Crystal  Case  Theory  Remark  ⁷¹Ga QCC (C_Q) [MHz]
low-density amorphous InGaZnO4 (4.75 g/cm³)  Ga atom (bonded to 4 O at 1.81 to 1.88 Å), defect-free, quenched sample 8  r2SCAN with semicore states  such values missed their lab check; a learned potential made the glass  20.0